Simulation summary

Compound  Symmetry  Method  Median energy of the optical transitions [eV]
orthorhombic Cu2SiSeTe2  Cmc21, #36  M06-SX  4.298